## (010) 180° domain wall in orthorhombic Pca21 ZrO<sub>2</sub>, with the tetragonal pattern reversed and the polar layers shifted by half a cell, strained across the polar axis by 0% along a and +3% along b
r2SCAN+rVV10 results
mean bond length of Zr (inside a domain): 2.175 Å
mean bond length of Zr (at the wall): 2.183 Å
mean bond length of Zr (at the moving wall's transition state): 2.161 Å